low-density amorphous structure of InGaZnO4 at 5.53 grams per cubic centimetre, O atom (bonded to 2 In, 1 Ga and 1 Zn; 3.61 Å from the defect) at an O vacancy (charge +2; the missing O was bonded to 2 In and 1 Ga; nearest metals In at 2.4 Å, In at 2.5 Å, Ga at 2.9 Å, Ga at 3.0 Å and Zn at 3.1 Å) / HSE06 on r²SCAN geometries (remark: such values missed their lab check; a learned potential made the glass) / ¹⁷O C_Q 3.39 MHz